First-principles data

[the study of a defect in HSE06 (on r2SCAN's structures)] Mg₃WN₄ (Pmn2₁), Ga on the Mg site (GaMg): gallium donor binding energy below the conduction band edge with the HSE06 hybrid functional = 0.75 eV, EA − E_VBM of the defect (HSE06) = 4.50 eV, deepest defect energy level above the VBM or below the CBM, whichever is closer (DFT-HSE06) = 0.75 eV